Simulation summary

compound & space group & functional & result \\
\hline
L12 Cu3Al & Pm-3m & r²SCAN & plasma energy ħω_p 9.0 eV; RMS Fermi speed 1.15 ×10⁶ m/s; Allen–Dynes logarithmically averaged phonon energy 17 meV; root-mean-square phonon energy ħω_2 weighted by electron–phonon coupling 22 meV; product λ⟨ω²⟩ of electron-phonon coupling strength and mean-square phonon energy 130 meV²; phonon energy at which the cumulative electron-phonon coupling λ(ω) reaches half its total 17 meV \\
Zr$_4$Sb$_2$AsP & P$\bar{3}$m1, no. 164 & PBEsol + SOC & plasma energy ħω_p 2.2 eV; RMS Fermi speed 0.37 ×10⁶ m/s; Allen–Dynes logarithmically averaged phonon energy 17 meV; root-mean-square phonon energy ħω_2 weighted by electron–phonon coupling 22 meV; product λ⟨ω²⟩ of electron-phonon coupling strength and mean-square phonon energy 72 meV²; phonon energy at which the cumulative electron-phonon coupling λ(ω) reaches half its total 20 meV \\
TaW & Pm-3m & PBEsol + SOC & plasma energy ħω_p 8.0 eV; RMS Fermi speed 0.69 ×10⁶ m/s; spin-summed density of states at the Fermi energy 0.85 per eV per atom; electron–phonon coupling constant λ 0.38; transport electron-phonon coupling constant 0.36; phonon energy at 50% of the integrated transport EPC strength λ$_{tr}$ 19 meV \\
epsilon-hafnium(II) hydride & I4/mmm, no. 139 & r²SCAN & plasma energy ħω_p 4.1 eV; RMS Fermi speed 0.60 ×10⁶ m/s; spin-summed density of states at the Fermi energy 0.15 per eV per atom; electron–phonon coupling constant λ 0.23; transport electron-phonon coupling constant 0.24; phonon energy at 50% of the integrated transport EPC strength λ$_{tr}$ 13 meV \\
BiLa$_5$Te$_4$ & I4/mmm, no. 139 & r²SCAN & plasma energy ħω_p 4.2 eV; RMS Fermi speed 0.63 ×10⁶ m/s; spin-summed density of states at the Fermi energy 0.59 per eV per atom; electron–phonon coupling constant λ 0.36; transport electron-phonon coupling constant 0.46; phonon energy at 50% of the integrated transport EPC strength λ$_{tr}$ 9.2 meV \\
CoMoP$_2$ & P6$_3$/mmc, no. 194 & r²SCAN & plasma frequency along the a axis 4.2 eV; Drude plasma energy ħω_p in the c direction 4.8 eV \\
AlCuNi$_2$ & P4/mmm, no. 123 & r²SCAN & plasma frequency along the a axis 3.5 eV; Drude plasma energy ħω_p in the c direction 5.0 eV \\
PtSi$_2$ & Pnnm, no. 58 & r²SCAN & plasma frequency along the a axis 3.5 eV; Drude plasma frequency along b 5.1 eV; Drude plasma energy ħω_p in the c direction 3.4 eV \\
rhombohedral B$_{13}$C$_2$ & - & r²SCAN & plasma energy ħω_p 3.2 eV; RMS Fermi speed 0.38 ×10⁶ m/s; spin-summed density of states at the Fermi energy 0.20 per eV per atom; electron–phonon coupling constant λ 0.78; transport electron-phonon coupling constant 0.79; phonon energy at 50% of the integrated transport EPC strength λ$_{tr}$ 76 meV \\
ScNi4Si & Cmmm & r²SCAN & plasma energy ħω_p 4.6 eV; RMS Fermi speed 0.41 ×10⁶ m/s; Allen–Dynes logarithmically averaged phonon energy 21 meV; root-mean-square phonon energy ħω_2 weighted by electron–phonon coupling 24 meV; product λ⟨ω²⟩ of electron-phonon coupling strength and mean-square phonon energy 180 meV²; phonon energy at which the cumulative electron-phonon coupling λ(ω) reaches half its total 19 meV \\
Y3Au2 & P4/mbm & PBEsol + SOC & plasma energy ħω_p 1.6 eV; RMS Fermi speed 0.17 ×10⁶ m/s; spin-summed density of states at the Fermi energy 0.83 per eV per atom; electron–phonon coupling constant λ 0.44; transport electron-phonon coupling constant 0.46; phonon energy at 50% of the integrated transport EPC strength λ$_{tr}$ 9.1 meV \\
Pd$_2$ThSi$_2$ & I4/mmm, no. 139 & r²SCAN & plasma energy ħω_p 4.9 eV; RMS Fermi speed 0.63 ×10⁶ m/s; spin-summed density of states at the Fermi energy 0.43 per eV per atom; electron–phonon coupling constant λ 0.40; transport electron-phonon coupling constant 0.41; phonon energy at 50% of the integrated transport EPC strength λ$_{tr}$ 12 meV \\
Ir$_2$CaSi$_2$ & I4/mmm, no. 139 & PBEsol + SOC & plasma frequency along the a axis 4.1 eV; Drude plasma energy ħω_p in the c direction 4.8 eV \\
Ir$_2$BaP$_2$ & I4/mmm, no. 139 & r²SCAN & plasma frequency along the a axis 4.4 eV; Drude plasma energy ħω_p in the c direction 4.2 eV \\
Hf$_3$Se$_2$ & I4/mmm, no. 139 & PBEsol + SOC & plasma energy ħω_p 3.5 eV; RMS Fermi speed 0.55 ×10⁶ m/s; spin-summed density of states at the Fermi energy 0.33 per eV per atom; electron–phonon coupling constant λ 0.29; transport electron-phonon coupling constant 0.34; phonon energy at 50% of the integrated transport EPC strength λ$_{tr}$ 9.9 meV \\
scandium monotelluride & P6$_3$/mmc, no. 194 & PBEsol + SOC & plasma energy ħω_p 2.2 eV; RMS Fermi speed 0.28 ×10⁶ m/s; Allen–Dynes logarithmically averaged phonon energy 13 meV; root-mean-square phonon energy ħω_2 weighted by electron–phonon coupling 18 meV; product λ⟨ω²⟩ of electron-phonon coupling strength and mean-square phonon energy 89 meV²; phonon energy at which the cumulative electron-phonon coupling λ(ω) reaches half its total 14 meV \\